Computed values

Formula, Space group, Case, Functional, Remark, Result
alpha-quartz silicon dioxide, -, "pair made of a sulfur-for-oxygen substitution and an arsenic-for-silicon substitution, charge -1, atom: S with 1 Si at 2.08 Å and 1 As at 2.28 Å, part of the defect", PBEsol ΔSCF on r2SCAN geometries, "such values missed their lab check, which had only other elements", S 2p BE shift referenced to the sulfur-on-oxygen defect with charge 0 -1.47 eV
2H-tungsten disulphide, #194, "sulfur-site vacancy, 2H polytype, at the measured lattice, charge 0, atom: S with 3 W at 2.37 Å, 3.2 Å from the defect", HSE06 ΔSCF on r2SCAN geometries, "such values missed their lab check, which had only other elements", S 2p core-level shift relative to the perfect crystal -0.08 eV